DFT results

Within MACE-MPA-0 (machine-learned potential), tetragonal PtCo2 in I4/mmm is found to have a formation energy from the elements of 0.0 eV atom⁻¹.
tetragonal Ru3Nb5 in P4/mmm was studied in r²SCAN, where its formation energy from the elements equals -0.2 eV atom⁻¹.
Within HSE06, tetragonal NiNbGe in I4/mmm (remark: doubtful: it includes the strain energy of another functional's geometry) is found to have a formation energy from the elements of -0.5 eV atom⁻¹.
La2HfZrPt2 in Ibam was studied in r2SCAN+SOC (remark: doubtful: it includes the strain energy of another functional's geometry), where its formation energy from the elements equals -0.9 eV atom⁻¹.
Within vdW-DF-cx, orthorhombic Zn2CaSrO4 in Pmn21 (remark: doubtful: it includes the strain energy of another functional's geometry) is found to have a formation energy from the elements of -2.4 eV atom⁻¹.
monoclinic Bi4Sb2SeTe8 in Cm was studied in r2SCAN+D3(BJ), where its formation energy from the elements equals -0.2 eV atom⁻¹.
cubic rubidium hexafluoroscandate (Rb3ScF6) in Fm-3m was studied in LDA, where its formation energy from the elements equals -3.5 eV atom⁻¹.
Within HSE06, cubic Mg2NF in Fd-3m is found to have a formation energy from the elements of -1.8 eV atom⁻¹.